Simulation summary

Au2SiPSb (space group No. 38) by r²SCAN -> electronic DOS in a window of about ±0.4 eV centered on the Fermi energy 0.359 states/eV per atom
PtSeTe (space group No. 164), Nb dopant on a Pt site (next to 6 Te), 1 in 8 by DFT-LDA -> electronic DOS in a window of about ±0.4 eV centered on the Fermi energy 0.270 states/eV per atom
CaRh2 (space group Fd-3m), Pd substituting for Rh, 1 in 16 by r2SCAN+rVV10 -> electronic DOS in a window of about ±0.4 eV centered on the Fermi energy 0.840 states/eV per atom
NbWS4 (space group P-6m2), neutral W-on-Nb antisite, 24-atom cell by GGA-PBE -> electronic DOS in a window of about ±0.4 eV centered on the Fermi energy 0.284 states/eV per atom
Ba2FeNbO6 (space group P4/mmm), Cl substituting for O (next to 1 Fe and 1 Nb), 8.33% Cl by r²SCAN (remark: not the ground state) -> electronic DOS in a window of about ±0.4 eV centered on the Fermi energy 0.199 states/eV per atom, electron spin polarization in an energy window around EF -66.84 %, total spin magnetic moment of the cell 8.585 μB, maximum site-projected spin moment 3.846 μB
HfTa4C5 (space group Immm), neutral Ta vacancy (site 2 of 2), 30-atom cell by GGA-PBE -> electronic DOS in a window of about ±0.4 eV centered on the Fermi energy 0.271 states/eV per atom
In2NAs (space group No. 160), Cd dopant on an In site (3-fold site), under -2% of biaxial strain in the (0001) plane (on the ordered crystal's own axes), 12.5% Cd by PW91 -> electronic DOS in a window of about ±0.4 eV centered on the Fermi energy 0.175 states/eV per atom
Ir2Sr (space group No. 227), Ru dopant on an Ir site, 25% Ru by PW91 (remark: doubtful: the average over energy may be far from the value at the Fermi level itself, and can even change the other way) -> electronic DOS in a window of about ±0.4 eV centered on the Fermi energy 0.991 states/eV per atom